First-principles data

* ordered CuGa0.5Al0.5Te2 (I-42m, No. 121), Cu_Al^×, 32-atom cell, chemical potentials of the pure elements: MACE-MPA-0 (machine-learned potential) defect formation enthalpy ΔHf 1.0 eV
* Ag5Al (Pmmn): r2SCAN+SOC average DOS within approximately ±0.4 eV of the Fermi level 0.278 states/eV per atom
* Ca2MgCu2 (P-3m1, No. 164): GAM (remark: doubtful: it relaxed to a cell whose proportions differ from the given one's by over 8%) average DOS within approximately ±0.4 eV of the Fermi level 0.684 states/eV per atom
* ordered In0.375Ga0.625Sb (P3m1, No. 156), V_In^× (site 3 of 3), 48-atom cell, chemical potentials of the pure elements: DFT (r2SCAN) defect formation enthalpy ΔHf 2.1 eV
* LaAu3Ge (Cm), (010) surface, 9.7 Å film: DFT-PBEsol average DOS within approximately ±0.2 eV of the Fermi level 0.397 states/eV per atom
* NaLi2MoO3F3 (R3, No. 146): CHGNet 0.3.0 (machine-learned potential) G_Hill 18.44 GPa, Young's modulus E in the Hill approximation 47.81 GPa, elastic modulus C11 68.81 GPa, elastic modulus C12 30.03 GPa, elastic modulus C13 21.29 GPa, elastic modulus C33 69.59 GPa
* HHgOF (P2_12_12_1, No. 19), Zn_Hg, 1 of 8 replaced: r2SCAN+rVV10 substitutional energy -2.6 eV
* Sb2AsS2 (C2/m), sheet, 3 layers: DFT (LDA) electron affinity (EA) 4.1 eV
* BaV2F6 (P-31m, No. 162): HSE12 (remark: not the ground state) calculated widest DOS gap near the Fermi level EF 3.702 eV, calculated energy gap between occupied and unoccupied states 3.702 eV, maximum spin magnetic moment on a single atom 2.460 μ_B
* Ba2SrCl6 (P-62m, No. 189), S_Cl (12-fold site), 8.33% S substitution: DD-r2SCANH (remark: doubtful) calculated widest DOS gap near the Fermi level EF 3.757 eV
* Y2Sc3InN6 (P3m1): B1WC calculated widest DOS gap near the Fermi level EF 1.366 eV, calculated energy gap between occupied and unoccupied states 1.366 eV
* WCo2Ni (I4/mmm, No. 139): r2SCAN+rVV10 formation energy from the elements 0.1 eV atom⁻¹
* ordered Mg2PtIn0.5Al0.5 (P-6m2, No. 187), (11-20) surface, 11.2-Å-thick slab: HSEsol average DOS within approximately ±0.2 eV of the Fermi level 0.404 states/eV per atom
* ordered Mg0.2Hg0.8O (I4/m, No. 87): DFT-PBEsol average DOS within approximately ±0.4 eV of the Fermi level 0.240 states/eV per atom
* CsGeBiBr6 (P312, No. 149), Se_Br, 1 of 18 replaced: B3PW91 calculated widest DOS gap near the Fermi level EF 2.019 eV, calculated energy gap between occupied and unoccupied states 1.444 eV, total spin magnetic moment of the cell 1 μ_B, maximum spin magnetic moment on a single atom 0.244 μ_B
* VOs (Pm-3m, No. 221), Vac_Os^×, 32-atom simulation cell: DFT (r2SCAN) average DOS within approximately ±0.4 eV of the Fermi level 0.816 states/eV per atom, electron spin polarization in an energy window around EF 49.09 %, total spin magnetic moment of the cell 11.14 μ_B, maximum spin magnetic moment on a single atom 1.098 μ_B